Compound; Space group; Functional; Remark; Cell volume per atom [Å³/atom]
Mn2AlZn; P4/mmm, tetragonal; HISS; doubtful; 15.7